Simulation summary

With r2SCAN+rVV10, we obtain for the (001) surface plane of CuCdZnTe₃ (copper cadmium zinc telluride) (space group C2/m) a work function of 6.06 eV.

With r2SCAN+U+rVV10, we obtain for the (001) surface plane of Cu₁₃O₇ (copper oxide) (space group C2/m) a work function of 5.65 eV.

With DFT (r2SCAN), we obtain for the (321) surface plane of Zr₂NbGe₂ (zirconium niobium germanide) (space group Immm) a work function of 4.06 eV.

Calculations on the (100) surface plane of PtAlSi (platinum aluminum silicide) (space group Cmce) with DFT (r2SCAN) yield a work function of 5.10 eV.